First-principles data

At the r2SCAN meta-GGA level, Li2BaBi2 (space group P4/nmm, #129) shows a shear modulus of 17 GPa and a Young's modulus of 44 GPa.
At the r2SCAN meta-GGA level, the Ca2Zn(PO4)2(0 0 1) surface (space group C2/m, #12) shows an ionization energy of 7.30 eV.
According to r2SCAN meta-GGA, ScCoGe2 (space group Pbam, #55) has a shear modulus of 77 GPa and a Young's modulus of 190 GPa.
At the r2SCAN meta-GGA level, NdCuSb2 (space group P4/nmm, #129) shows a density of 7.78 g/cm³, an energy above competing phases of -8 meV/atom and a states at Fermi level of 0.32 per eV per atom.
At the r2SCAN+rVV10 level, a neutral S vacancy defect in magnesium scandium sulfide thiospinel (in the sulfur-rich limit) shows a defect formation energy of 4.71 eV.
At the HSE06 hybrid DFT level, Al2Si2O7 (space group C2/c, #15) shows a calculated least direct gap of 7.25 eV.
At the r2SCAN+rVV10 level, AgZnInTe3 (space group C2221, #20) (NSP calculation) shows a volume of 31.6 Å³/atom.
At the RPBE level, the Ni2MnGa(1 1 2) surface (space group I4/mmm, #139) (remark: relaxed again to a c axis 6% longer than its try's) shows an adsorption energy of O by RPBE of 0.119 eV.
According to QSGW with the vertex, ordered In1.5Al0.5O3 (space group R-3, #148) has a band gap by QSGW with the vertex of 4.89 eV and a least direct gap by QSGW with the vertex of 5.04 eV.
According to r2SCAN meta-GGA, the (101) surface of Zr2Te (space group Pnma) has a work function of 3.29 eV.
At the r2SCAN meta-GGA level, the Ag2BeSnS4(0 0 1) surface (space group I-42m, #121) shows a surface energy of 0.53 J/m2.
According to r2SCAN meta-GGA, Li3Rh2Bi2 (space group R-3m, #166) has a density of 8.70 g/cm³, an energy above competing phases of 32 meV/atom, a cohesive energy of 3.30 eV/atom and a states at Fermi level of 0.20 per eV per atom.
According to r2SCAN+rVV10, ordered Mg0.8Zn0.2Se (space group Cmc21, #36) has a volume of 25.3 Å³/atom.
According to r2SCAN+U, beta-chromium(III) arsenate has a calculated band gap of 2.35 eV.
At the r2SCAN+rVV10 level, Ga2MoO6 (space group Pbcn, #60) shows a density of 6.05 g/cm³, an energy above competing phases of 34 meV/atom and a cohesive energy of 5.33 eV/atom.
At the r2SCAN, against HSE06's band edges level, Bi on Se's site in Cu3PSe2S2 (space group Pmn21) shows a defect's donor level, below the conduction-band bottom of 0.76 eV, a defect's acceptor level, above the valence-band top of 1.43 eV and a defect's deepest level, from the nearer band edge of 0.76 eV.
At the r2SCAN meta-GGA level, a neutral O vacancy defect in Ti4CuO2 (space group Cmcm, #63) (in the oxygen-rich limit) shows a defect formation energy of 5.61 eV.
According to r2SCAN+rVV10, BaZn(CO3)2 (space group R-3, #148) has an energy of formation of -2.03 eV/atom.
According to HSE06 with spin-orbit coupling, CsTl2BS3 (space group P21/m, #11) has an excess of the least direct gap over the band gap by HSE06 with spin-orbit coupling of 0.02 eV and a narrowing of HSE06's band gap by spin-orbit coupling of 0.22 eV.
According to r2SCAN meta-GGA, ScGaO3 (space group P63cm) has a density of 4.97 g/cm³, an energy above competing phases of -1 meV/atom and a cohesive energy of 6.05 eV/atom.
According to r2SCAN+rVV10, CsDyCdSe3 (space group Cmcm, #63) has an energy of formation of -1.61 eV/atom.
According to r2SCAN+rVV10, CdInCrS4 (space group Imma, #74) has a net moment of 0.00 μB/atom.
At the r2SCAN+rVV10 level, the AgIn5Te8(0 0 1) surface (space group P-42m, #111) shows a surface energy of 0.28 J/m2.
According to r2SCAN0, Sr24Hf5SbO36 (space group P-3) has a calculated band gap of 1.96 eV.